Calculated properties

formula & space group & case & theory & remark & result \\
\hline
quartz (silicon(IV) oxide) & P3221 & interstitial Na atom, net spin 1 μB at charge 0 and 0 μB at charge -1, in a metastable form at charge 0 & DD-r²SCAN & one charge is never the lowest (negative U); such values missed their lab check & photoluminescence linewidth at 0 K for recombination of a conduction-band electron with the defect in charge state 0 0.54 eV; FWHM at 0 K of the luminescence from hole capture by a centre of charge -1 0.68 eV \\
gaseous GaClI & - & name: chloroiodogallium & PBE0-D3(BJ)//ωB97X-D3(BJ) & not checked against measurements; probably a little low, as the bonds to iodine come out too short & EA_vert 2.35 eV; vertical photodetachment energy of the anion 3.42 eV \\
clean NiSi(010) (Pnma setting, b the shortest axis) & - & surface Ni atom (bonded to 6 Si, and to Co of the adsorbate; 1.4 Å below the adsorbate-free surface's top heavy atom) beside intact adsorbed CoCp(CO)2, coverage 0.89 per nm² & r²SCAN ΔSCF on r²SCAN+rVV10 geometries & its lab check passed, but had no case like this; the thin slab distorts; the surface is metastable, as it has a lower form; partly dissociated, with a bond stretched by over 18%; its calibration, in a metal, may not carry over; a bond of the surface opens & nickel 2p3/2 electron binding energy below the Fermi level after calibration against a single experimental peak 853.46 eV \\
gas-phase reaction ZrCl3(OSiMe3) → ZrCl3 + OSiMe3 & - & - & a collision-limit estimate on ωB97M(2)//PBE0-D3(BJ) & not checked against measurements & upper bound on log10(k∞/s⁻¹) at 200 °C -43.2; upper bound on log10(k∞/s⁻¹) at 300 °C -32.2; upper bound on log10(k∞/s⁻¹) at 400 °C -24.6 \\
gaseous ZrF3(NH2) & - & name: amidotrifluorozirconium & ωB97X-D3(BJ) & - & vibrational zero-point energy 0.825 eV; lowest harmonic frequency 19 cm⁻¹; max. harmonic vib. freq. 3656 cm⁻¹ \\
uncovered amorphous Al2O3 surface & - & reaction AlCl3(py)2* + 3 H* (on O) → Al vacancy holding 3 H + AlCl3(py)2(g) (py = pyridine) at a top Al atom (originally bonded to 3 O), 1.11 nm² cell & ωB97M-V//r²SCAN+rVV10 & not checked against measurements; a state may be metastable; crowded by its periodic images; one patch of a glass that a learned potential made & desorption energy (E_des) of the etch product 2.58 eV \\
cyclo[CH(O)CHCHCHCH]_ad + O_ad → cyclo[CCHCH(O)CHCH]_ad + OH_ad on the (211) surface of Ir & - & - & optB88-vdW//rev-vdW-DF2 & the same calculation in rev-vdW-DF2 missed its lab check; a much lower path may exist & E_act vs. separately adsorbed reactants 2.17 eV \\
dissociation of adsorbed HCOOH into adsorbed HCOO and H on Cl-precovered Mo(110) (8.9 Cl atoms per nm²) & - & 1.12 nm² cell & r²SCAN+rVV10//rev-vdW-DF2 & not checked against measurements; the layer rearranges into a higher form than its reference, and a lower one may exist & ΔE_rxn (species adsorbed separately) -0.59 eV \\
gas-phase fragmentation of the CHFBr⁻ anion to H⁻ and neutral CFBr & - & - & ωB97M-V//ωB97X-D3(BJ) & not checked against measurements & 0 K dissociation energy 3.82 eV \\
amorphous multicomponent oxide with In, Ga and Zn cations in a mole ratio of 1:3:2 & - & Ga atom (neighbours O at 1.87, 1.88 and 1.89 Å; nearest metal Zn at 2.90 Å; 1.75 Å from the defect) with the most spin in its sphere at an O vacancy (charge +1; the missing O was bonded to 2 Ga and 2 Zn; nearest metals Zn at 1.6 Å, Ga at 1.8 Å, Ga at 2.3 Å, Zn at 2.4 Å and Ga at 3.4 Å) & LAK on r²SCAN geometries & not checked against measurements; a learned potential made the glass; the isotropic part lacks core polarization; this form is never the stable one in HSE06 & Fermi contact term of the ⁶⁹Ga nucleus 2331 MHz; ⁶⁹Ga principal hyperfine coupling (smallest in magnitude) 2260 MHz; ⁶⁹Ga hyperfine principal value (intermediate in magnitude) 2264 MHz; principal ⁶⁹Ga HFCC (largest in magnitude) 2471 MHz \\
gas-phase dissociative ionization e⁻ + Ru(allyl)I → Ru(allyl)⁺ + I + 2 e⁻ & - & - & PBE0-D3(BJ)//ωB97X-D3(BJ) & not checked against measurements & minimum energy thermochemically required for the reaction at 0 K 9.60 eV \\
H/Ru(0001) (θ = 1 ML, fcc hollows) & - & reaction H2 → H* + H*, 1.01 nm² cell & r²SCAN+rVV10 & - & H-H distance at the transition state, for a bond that the reaction breaks 1.41 Å; lower bound on the imaginary frequency along the reaction coordinate at the transition state 206 cm⁻¹; ZPE(TS) − ZPE(separated reactants) 0.03 eV \\
reaction TiCpCl3* + SiCl3* → TiCpCl2* + SiCl4* on Si-terminated C54-TiSi2(111) & - & - & optB88-vdW//rev-vdW-DF2 & this method puts whole depositions too far uphill & ΔE_rxn (species adsorbed separately) 0.46 eV \\
a-TiO2 with a surface OH coverage of 4.1 per nm² & - & reaction MoCl5 → MoCl4* + Cl* at a full inhibitor layer of butanethiol (bound by BuSH + OH* → C4H9S* + H2O; 2.7 per nm²), less one molecule per cell,, 1.46 nm² cell, gas at 10 Pa & transition-state theory on HSE06-D3(BJ)//r²SCAN+rVV10 & not checked against measurements; from a constrained structure, not a true saddle; one patch of a glass that a learned potential made; the top may be a constrained point on the way into the layer; with estimated vibrations & log10 of the surface reaction rate constant relative to the adsorbed state, k in s⁻¹, T = 400 °C 3.5 \\
alpha-germanium(II) telluride & R3m & Cr substitutional on Ge, with the pure elements as reservoirs & HSE06 & a hybrid suits this metal reservoir poorly; not checked against measurements & E_form (EF at midgap) -0.58 eV; thermodynamically stable charge state at EF = E_VBM + Eg/2 0.00 e; ΔEf(q = 0) with the Fermi energy at the VBM -0.58 eV; ΔEf(q = -1) with the Fermi energy at the VBM -0.08 eV \\
fcc Rh Σ3 [1-10] ATGB with (11-1)/(-1-15) planes & - & - & r²SCAN + Landauer transport & this method missed its lab check & resistance–area product (RA) 0.344 fΩ m²; R̄ (incident from (11-1) grain) 42.1 %; R̄ (incident from (-1-15) grain) 46.0 %; Landauer conductance per unit cross-sectional area 1.282 ×10¹⁵ S/m² \\